First-principles data

Formula, System, Functional, Remark, Reaction energy for separately adsorbed reactants and products [eV]
reaction Zn(C2H5)* + H* → Zn* + C2H6* on Ru(0001) precovered with 11.8 O per nm², cell cross-section 1.02 nm^2, rev-vdW-DF2, this method puts whole depositions too far uphill, 0.17